Calculated properties

## amorphous Ga-Zn oxide (Ga:Zn = 1:2), O atom (bonded to 4 Zn; 3.88 Å from the defect) at interstitial H (charge +1; as a hydroxyl; nearest metals Zn at 2.3 Å, Zn at 2.4 Å, Ga at 2.6 Å, Zn at 2.7 Å and Zn at 3.1 Å)
r2SCAN results
remark: such values missed their lab check; a learned potential made the glass; includes a lasting rearrangement of the glass
quadrupole coupling C_Q of ¹⁷O: -2.67 MHz
field-gradient asymmetry η: 0.39

## amorphous Ga-Zn oxide (Ga:Zn = 5:1), O atom (bonded to 3 Ga at 1.85 to 1.97 Å), defect-free, quenched sample 3
r2SCAN results
remark: such values missed their lab check; a learned potential made the glass
quadrupole coupling C_Q of ¹⁷O: 3.47 MHz
field-gradient asymmetry η: 0.53

## amorphous indium gallium oxide with an atomic In:Ga ratio of 1:5, O atom (bonded to 1 In and 2 Ga at 1.85 to 2.09 Å), non-defective cell, melt-quench realization 6
HSE06 on r2SCAN geometries results
remark: such values missed their lab check; a learned potential made the glass
quadrupole coupling C_Q of ¹⁷O: 6.10 MHz

## Ga2O3 in the amorphous state, O atom (bonded to 3 Ga; 3.79 Å from the defect) at interstitial H (charge +1; as a hydroxyl; nearest metals Ga at 2.4 Å, Ga at 2.5 Å, Ga at 2.8 Å, Ga at 3.0 Å and Ga at 3.1 Å)
LAK on r2SCAN geometries results
remark: such values missed their lab check; a learned potential made the glass; includes a lasting rearrangement of the glass; the sign means little, as η is near 1
quadrupole coupling C_Q of ¹⁷O: -4.44 MHz

## a-InGaZnO (In:Ga:Zn = 3:1:1), O atom (bonded to 3 In; 3.76 Å from the defect) at interstitial H (charge -1; as H on metal; nearest metals Zn at 1.6 Å, Ga at 1.8 Å, In at 3.1 Å, In at 3.3 Å and In at 3.3 Å)
r2SCAN results
remark: such values missed their lab check; a learned potential made the glass; usually not the lowest form at this charge
quadrupole coupling C_Q of ¹⁷O: 5.72 MHz
field-gradient asymmetry η: 0.41

## amorphous In-Ga-Zn oxide (In:Ga:Zn = 2:1:2), O atom (bonded to 2 In and 2 Zn; 3.07 Å from the defect) at an O vacancy with one H 3.5 Å away (charge -1; as H on metal; the missing O was bonded to 1 In, 1 Ga and 1 Zn; the metals nearest to the vacant site are Zn at 1.7 Å, In at 1.9 Å, In at 2.4 Å, Zn at 3.3 Å and In at 3.4 Å)
LAK on r2SCAN geometries results
remark: such values missed their lab check; a learned potential made the glass; it may ionize in a larger cell; metals trap two of the electrons, and in HSE06 such forms are almost never as stable as charge +1
quadrupole coupling C_Q of ¹⁷O: -1.72 MHz

## amorphous In-Ga oxide (In:Ga = 1:2), O atom (bonded to 2 In and 1 Ga; 1.59 Å from the defect) at interstitial H (charge +1; as a hydroxyl; nearest metals Ga at 2.4 Å, Ga at 2.5 Å, In at 2.6 Å, Ga at 2.9 Å and In at 3.3 Å)
r2SCAN results
remark: such values missed their lab check; a learned potential made the glass; includes a lasting rearrangement of the glass
quadrupole coupling C_Q of ¹⁷O: -3.73 MHz
field-gradient asymmetry η: 0.50

## amorphous InGaZnO4 (cooled at 3 K/ps), O atom (bonded to 1 In, 1 Ga and 1 Zn; 3.42 Å from the defect) at an O vacancy holding one H (charge -1; as H on metal; the missing O was bonded to 1 In, 1 Ga and 1 Zn; nearest metals Ga at 1.6 Å, In at 1.9 Å, Zn at 1.9 Å, Ga at 3.2 Å and In at 3.5 Å)
HSE06 on r2SCAN geometries results
remark: such values missed their lab check; a learned potential made the glass; metals trap two of the electrons, and in HSE06 such forms are almost never as stable as charge +1; includes a lasting rearrangement of the glass; the sign means little, as η is near 1
quadrupole coupling C_Q of ¹⁷O: -3.18 MHz

## amorphous indium gallium oxide with an atomic In:Ga ratio of 2:1, O atom (bonded to 4 In at 2.07 to 2.31 Å), non-defective cell, melt-quench realization 5
HSE06 on r2SCAN geometries results
remark: such values missed their lab check; a learned potential made the glass
quadrupole coupling C_Q of ¹⁷O: 2.64 MHz

## a-InGaZnO (In:Ga:Zn = 1:1:4), O atom (bonded to 1 Ga and 3 Zn; 3.31 Å from the defect) at an O vacancy with one H 3.8 Å away (charge -1; as H on metal; the missing O was bonded to 1 In, 1 Ga and 2 Zn; the metals nearest to the vacant site are Zn at 1.6 Å, In at 1.6 Å, Zn at 2.1 Å, Zn at 2.4 Å and Ga at 2.9 Å)
r2SCAN results
remark: such values missed their lab check; a learned potential made the glass; it may ionize in a larger cell; metals trap two of the electrons, and in HSE06 such forms are almost never as stable as charge +1; the sign means little, as η is near 1
quadrupole coupling C_Q of ¹⁷O: 2.24 MHz
field-gradient asymmetry η: 0.99

## amorphous indium gallium oxide with an atomic In:Ga ratio of 1:1, O atom (bonded to 1 In and 2 Ga; 3.99 Å from the defect) at interstitial H (charge +1; as a hydroxyl; nearest metals Ga at 2.4 Å, Ga at 2.4 Å, In at 2.8 Å, In at 2.9 Å and Ga at 3.0 Å)
HSE06 on r2SCAN geometries results
remark: such values missed their lab check; a learned potential made the glass; includes a lasting rearrangement of the glass
quadrupole coupling C_Q of ¹⁷O: 5.13 MHz

## amorphous indium zinc oxide with an atomic In:Zn ratio of 1:2, O atom (bonded to 3 In and 1 Zn; 3.20 Å from the defect) at an O vacancy with one H 2.5 Å away (charge -1; as H on metal; the missing O was bonded to 1 In and 3 Zn; the metals nearest to the vacant site are In at 1.6 Å, Zn at 1.8 Å, Zn at 1.8 Å, Zn at 2.1 Å and In at 3.4 Å)
LAK on r2SCAN geometries results
remark: such values missed their lab check; a learned potential made the glass; it may ionize in a larger cell; metals trap two of the electrons, and in HSE06 such forms are almost never as stable as charge +1
quadrupole coupling C_Q of ¹⁷O: 2.72 MHz

## amorphous In-Zn oxide (In:Zn = 1:3), O atom (bonded to 3 In and 1 Zn; 3.82 Å from the defect) at an O vacancy holding one H (charge -1; as H on metal; the missing O was bonded to 1 In and 3 Zn; nearest metals Zn at 1.9 Å, Zn at 2.0 Å, Zn at 2.1 Å, In at 2.2 Å and Zn at 3.1 Å)
r2SCAN results
remark: such values missed their lab check; a learned potential made the glass; it may ionize in a larger cell; metals trap two of the electrons, and in HSE06 such forms are almost never as stable as charge +1
quadrupole coupling C_Q of ¹⁷O: 2.35 MHz
field-gradient asymmetry η: 0.63

## amorphous In-Ga-Zn oxide (In:Ga:Zn = 3:2:1), O atom (bonded to 2 In and 2 Ga; to 2 In and 1 Ga without the defect; 3.28 Å from the defect) at an O vacancy holding two H (charge 0; as two H on metals; the missing O was bonded to 2 In, 1 Ga and 1 Zn; nearest metals Zn at 1.7 Å, Ga at 2.0 Å, In at 2.8 Å, In at 2.8 Å and In at 3.2 Å)
r2SCAN results
remark: such values missed their lab check; a learned potential made the glass; includes a lasting rearrangement of the glass
quadrupole coupling C_Q of ¹⁷O: -1.79 MHz
field-gradient asymmetry η: 0.66

## amorphous gallium zinc oxide with an atomic Ga:Zn ratio of 1:5, O atom (bonded to 4 Zn at 1.92 to 2.03 Å), non-defective cell, melt-quench realization 7
r2SCAN results
remark: such values missed their lab check; a learned potential made the glass
quadrupole coupling C_Q of ¹⁷O: -2.20 MHz
field-gradient asymmetry η: 0.66

## a-InGaZnO (In:Ga:Zn = 2:1:3), O atom (bonded to 2 In, 1 Ga and 1 Zn; 3.05 Å from the defect) at an O vacancy (charge +2; the missing O was bonded to 2 In and 1 Zn; nearest metals Zn at 2.4 Å, Zn at 2.6 Å, In at 2.7 Å, In at 3.0 Å and In at 3.1 Å)
HSE06 on r2SCAN geometries results
remark: such values missed their lab check; a learned potential made the glass
quadrupole coupling C_Q of ¹⁷O: 2.57 MHz

## amorphous indium zinc oxide with an atomic In:Zn ratio of 2:1, O atom (bonded to 4 In at 2.05 to 2.45 Å), non-defective cell, melt-quench realization 3
r2SCAN results
remark: such values missed their lab check; a learned potential made the glass
quadrupole coupling C_Q of ¹⁷O: -2.60 MHz
field-gradient asymmetry η: 0.83

## a-InGaZnO (In:Ga:Zn = 1:4:1), O atom (bonded to 3 Ga; 3.06 Å from the defect) at an O vacancy holding one H (charge -1; as H on metal; the missing O was bonded to 1 In and 3 Ga; nearest metals Ga at 1.8 Å, Ga at 2.0 Å, In at 2.5 Å, Ga at 2.5 Å and Ga at 3.1 Å)
r2SCAN results
remark: such values missed their lab check; a learned potential made the glass; metals trap two of the electrons, and in HSE06 such forms are almost never as stable as charge +1
quadrupole coupling C_Q of ¹⁷O: 4.40 MHz
field-gradient asymmetry η: 0.33

## a-InGaZnO (In:Ga:Zn = 1:3:6), O atom (bonded to 1 Ga and 2 Zn; 2.90 Å from the defect) at interstitial H (charge +1; as a hydroxyl; nearest metals Zn at 2.3 Å, Ga at 2.5 Å, Ga at 2.6 Å, Zn at 2.7 Å and Ga at 3.1 Å)
HSE06 on r2SCAN geometries results
remark: such values missed their lab check; a learned potential made the glass
quadrupole coupling C_Q of ¹⁷O: 4.77 MHz

## amorphous Ga-Zn oxide (Ga:Zn = 2:1), O atom (bonded to 3 Ga; 3.82 Å from the defect) at interstitial H (charge -1; as H on metal; nearest metals Ga at 1.6 Å, Zn at 1.8 Å, Ga at 3.0 Å, Ga at 3.1 Å and Ga at 3.2 Å)
LAK on r2SCAN geometries results
remark: such values missed their lab check; a learned potential made the glass; usually not the lowest form at this charge; includes a lasting rearrangement of the glass
quadrupole coupling C_Q of ¹⁷O: 5.82 MHz

## amorphous gallium zinc oxide with an atomic Ga:Zn ratio of 1:1, O atom (bonded to 2 Ga and 1 Zn; 3.19 Å from the defect) at interstitial H (charge +1; as a hydroxyl; nearest metals Zn at 2.3 Å, Ga at 2.6 Å, Ga at 2.6 Å, Zn at 2.6 Å and Zn at 2.7 Å)
r2SCAN results
remark: such values missed their lab check; a learned potential made the glass
quadrupole coupling C_Q of ¹⁷O: 6.24 MHz
field-gradient asymmetry η: 0.46

## a-InGaZnO (In:Ga:Zn = 1:2:1), O atom (bonded to 2 Ga and 1 Zn; 2.45 Å from the defect) at an O vacancy holding two H (charge 0; as two H on metals; the missing O was bonded to 2 Ga and 1 Zn; nearest metals Zn at 1.7 Å, Ga at 1.9 Å, Ga at 2.1 Å, Ga at 3.1 Å and Zn at 3.3 Å)
r2SCAN results
remark: such values missed their lab check; a learned potential made the glass
quadrupole coupling C_Q of ¹⁷O: -4.85 MHz
field-gradient asymmetry η: 0.86

## a-InGaZnO (In:Ga:Zn = 10:1:1), O atom (bonded to 2 In and 1 Ga; 3.05 Å from the defect) at an O vacancy (charge 0; the missing O was bonded to 2 Ga and 1 Zn; nearest metals Ga at 1.5 Å, Ga at 1.7 Å, Zn at 2.1 Å, Ga at 3.2 Å and In at 3.5 Å)
HSE06 on r2SCAN geometries results
remark: such values missed their lab check; a learned potential made the glass; it may ionize in a larger cell
quadrupole coupling C_Q of ¹⁷O: 4.21 MHz

## amorphous In-Zn oxide (In:Zn = 5:1), O atom (bonded to 3 In; 2.92 Å from the defect) at an O vacancy (charge +2; the missing O was bonded to 2 In and 2 Zn; nearest metals Zn at 2.3 Å, In at 2.4 Å, In at 2.4 Å, Zn at 2.7 Å and In at 3.8 Å)
LAK on r2SCAN geometries results
remark: such values missed their lab check; a learned potential made the glass; the sign means little, as η is near 1
quadrupole coupling C_Q of ¹⁷O: -4.38 MHz

## amorphous In-Ga oxide (In:Ga = 3:1), O atom (bonded to 3 In and 1 Ga; 2.93 Å from the defect) at interstitial H (charge -1; as a hydroxyl; nearest metals In at 2.4 Å, In at 2.6 Å, In at 2.8 Å, In at 2.8 Å and In at 3.5 Å)
LAK on r2SCAN geometries results
remark: such values missed their lab check; a learned potential made the glass; it may ionize in a larger cell; metals trap two of the electrons, and in HSE06 such forms are almost never as stable as charge +1; includes a lasting rearrangement of the glass; the sign means little, as η is near 1
quadrupole coupling C_Q of ¹⁷O: -2.91 MHz

## a-InGaZnO (In:Ga:Zn = 2:3:1), O atom (bonded to 2 Ga and 1 Zn at 1.82 to 2.09 Å), non-defective cell, melt-quench realization 5
r2SCAN results
remark: such values missed their lab check; a learned potential made the glass
quadrupole coupling C_Q of ¹⁷O: 4.82 MHz
field-gradient asymmetry η: 0.58

## amorphous In-Ga-Zn oxide (In:Ga:Zn = 4:1:1), O atom (bonded to 3 In; 2.86 Å from the defect) at an O vacancy holding one H (charge +1; as H on metal; the missing O was bonded to 3 In; nearest metals In at 2.1 Å, In at 2.2 Å, In at 2.2 Å, In at 3.0 Å and In at 3.5 Å)
r2SCAN results
remark: such values missed their lab check; a learned potential made the glass; the sign means little, as η is near 1
quadrupole coupling C_Q of ¹⁷O: 3.67 MHz
field-gradient asymmetry η: 0.94

## a-InGaZnO (In:Ga:Zn = 5:1:3), O atom (bonded to 1 In and 3 Zn; 3.98 Å from the defect) at interstitial H (charge -1; as a hydroxyl; nearest metals In at 2.5 Å, In at 2.5 Å, Zn at 2.5 Å, In at 2.6 Å and In at 2.7 Å)
LAK on r2SCAN geometries results
remark: such values missed their lab check; a learned potential made the glass; it may ionize in a larger cell; metals trap two of the electrons, and in HSE06 such forms are almost never as stable as charge +1; includes a lasting rearrangement of the glass
quadrupole coupling C_Q of ¹⁷O: 1.96 MHz